DFT-HSE06 predicts that BaAg₇FeV₇F₄₈ (Cm) has a calculated least direct gap of 0.79 eV. DFT-r2SCAN gives Ca5O(PO4)3 (P63/m) a formation energy of -3.1 eV/atom. DFT-r2SCAN predicts that the (21-31) surface of CaRh3Ga2 (P6/mmm) has a work function of 4.2 eV. DFT (LDA) predicts that the YNi₂ (101̄1) surface (P6/mmm) (NM calculation) has a work function of 4.0 eV. DFT-r2SCAN predicts that NiIn₁₆Sn₁₆O₅₅ (P4̄3m) has a density of 7.14 g/cm³, an energy above competing phases of 142 meV/atom and a cohesive energy of 4.55 eV/atom. DFT-r2SCAN gives Cu₂VO₄ (I4₁/amd) a shear modulus of 35 GPa and a Young's modulus of 92 GPa. DFT-r2SCAN predicts that Li₂CuI₃ (Cmc2₁) has a density of 4.10 g/cm³, an energy above competing phases of 18 meV/atom and a cohesive energy of 2.78 eV/atom. r2SCAN+rVV10 gives Ge₃I₄Br₂ (C2/m) a formation energy of -0.4 eV/atom.